Calculated properties

amorphous InGaZnO4 with 6.9 OH/nm², band of the symmetric Si-O stretch of O bonded to Ga and Si (mixed with the Ga-O stretch of O bonded to Ga and Si; one mode per cell) at the reacting site after the step O-H* + O-Si(SiCl3)Cl2* → (O)2Si(SiCl3)Cl* + HCl (earlier: Si2Cl6 binds at O-H and loses Cl as HCl; SiCl3 = trichlorosilyl), cell covering 1.2 square nanometres; rev-vdW-DF2 (remark: one small patch, and a learned potential made the glass; the product may have lower forms); mean bond length ⟨r⟩ of the stretching bonds: 1.622 Å
α-cristobalite SiO2(101) with a single-silanol density of 4.9 nm⁻², band of the O-H stretch of OH bonded to Hf (the 3rd highest in wavenumber of 3 such; one mode per cell) at the reacting site after the step O-Hf(NEtMe)(OH)2* + H2O → O-Hf(OH)3* + HNEtMe (earlier: Hf(NEtMe)4 binds at O-H and loses NEtMe as HNEtMe, then H2O replaces the grafted group's NEtMe with OH, releasing HNEtMe (twice)), cell covering 1.6 square nanometres; r2SCAN+rVV10 (remark: the product may have lower forms); mean bond length ⟨r⟩ of the stretching bonds: 0.962 Å; Cartesian harmonic force constant k coupling the two atoms along their bond: 49.6 eV/Å²
β-Si3N4(0001) with surface densities of 6.0 nm⁻² for NH2 and 6.0 nm⁻² for NH, band of the N-C stretch of CH2 bonded to C and N (mixed with the rock of CH3 bonded to C; C-C stretch of CH3 bonded to C; one mode per cell) at the reacting site after the step N-Hf(NH2)(NEtMe)2* + NH3 → N-Hf(NH2)2(NEtMe)* + HNEtMe (earlier: Hf(NEtMe)4 binds at N-H and loses NEtMe as HNEtMe, then NH3 replaces the grafted group's NEtMe with NH2, releasing HNEtMe), cell covering 1.5 square nanometres; rev-vdW-DF2 (remark: the product may have lower forms); mean bond length ⟨r⟩ of the stretching bonds: 1.456 Å
Si(110) surface with all other sites capped by H, band of the antisymmetric Ge-H stretch of GeH3 bonded to Ge (2 modes per cell) at the reacting site after the step Ge2H6(g) → GeH3* + GeH3* (at two bonded surface atoms (bare Ge and bare Ge)), cell covering 1.3 square nanometres; r2SCAN+rVV10 (remark: the product may have lower forms); mean bond length ⟨r⟩ of the stretching bonds: 1.532 Å; Cartesian harmonic force constant k coupling the two atoms along their bond: 15.5 eV/Å²
hydroxylated α-Al2O3(0001) with a bridging OH density of 15.3 nm⁻², band of the antisymmetric Mo-F stretch of F bonded to Mo (one mode per cell) at the reacting site after the step O-H* + O-MoF5* → (O)2MoF4* + HF (earlier: MoF6 binds at O-H and loses F as HF), cell covering 1.4 square nanometres; PBEsol (remark: the product may have lower forms); mean bond length ⟨r⟩ of the stretching bonds: 1.934 Å
uncovered (0001) face of ruthenium, band of the C-O stretch of O bonded to C and Ru (the lower in wavenumber of 2 such; one mode per cell) at the reacting site after the step W(CO)6 → W(CO)5* + CO*, cell covering 1.0 square nanometres; PBEsol (remark: the product may have lower forms); mean bond length ⟨r⟩ of the stretching bonds: 1.241 Å
amorphous HfO2 with 6.7 OH/nm², band of the O-H stretch of hydrogen-bonded OH bonded to two Hf (the higher in wavenumber of 2 such; one mode per cell) at the reacting site after the step O-HfCl3* + H2O → O-HfCl2(OH)* + HCl (earlier: HfCl4 binds at O-H and loses Cl as HCl), cell covering 1.2 square nanometres; PBEsol (remark: one small patch, and a learned potential made the glass; the product may have lower forms); mean bond length ⟨r⟩ of the stretching bonds: 0.994 Å
uncovered (110) face of molybdenum, band of the antisymmetric Mo-C stretch of C bonded to three Mo and O (mixed with the skeletal bend at C bonded to three Mo and O; one mode per cell) at the reacting site after the step CoCp(CO)2 → Co(C5H5)(CO)* + CO*, cell covering 1.1 square nanometres; PBEsol (remark: the product may have lower forms); mean bond length ⟨r⟩ of the stretching bonds: 2.280 Å
amorphous Si2N2O with 1.7 NH2/nm², 3.4 OH/nm² and 3.4 NH/nm², band of the Si-O stretch of OH bonded to Si (the higher in wavenumber of 2 such; 3 modes per cell), cell covering 1.2 square nanometres; rev-vdW-DF2 (remark: one small patch, and a learned potential made the glass); mean bond length ⟨r⟩ of the stretching bonds: 1.640 Å